Computed values

| Compound | Symmetry | System | Theory | Distance from the V atom to its nearest neighbour, F (charge -1) [Å] | Displacement of the V atom from the lattice site (charge -1) [Å] |
|---|---|---|---|---|---|
| alpha-AlF3 | R-3c | vanadium (V, which isn't a vacancy) on Al's site | DD-RSH-CAM | 1.99 | 0.00 |